[LDA] RuNiSi4 (R-3m) (remark: doubtful: it includes the strain energy of another functional's geometry): formation energy = -0.4 eV/atom
[PBE+D3] antiperovskite Ca3PbO (Pm-3m): formation energy = -1.6 eV/atom
[r2SCAN] Hf3Nb2 (P3m1) (remark: doubtful: it includes the strain energy of another functional's geometry): formation energy = 0.2 eV/atom
[r2SCAN] Cs2AgInBr3Cl3 (Cmcm): formation energy = -1.6 eV/atom
[MACE-MPA-0 (machine-learned potential)] MoZrCrN3 (P3m1) (remark: not the ground state): formation energy = -0.7 eV/atom
[PBE] CrTlIn2 (P42/mnm): formation energy = 0.2 eV/atom
[PBE] TaTiSi2 (Cmmm): formation energy = -0.4 eV/atom
[PBEsol] Cd2Hg2ZnS5 (Imm2): formation energy = -0.5 eV/atom
[r2SCAN+SOC] GaYBN3 (P3m1) (remark: doubtful: it includes the strain energy of another functional's geometry): formation energy = -0.5 eV/atom
[PBE] Mg10GeBi (C2): formation energy = 0.0 eV/atom
[rev-vdW-DF2] tetradymite-type Sb2SeTe2: formation energy = -0.2 eV/atom
[PET-MAD-S 1.6 (machine-learned potential)] YGaN2 (P3m1): formation energy = -1.0 eV/atom